According to HSE06 hybrid DFT, Zn3Sn2SiP6 [C2] has a theoretical energy band gap of 1.46 eV.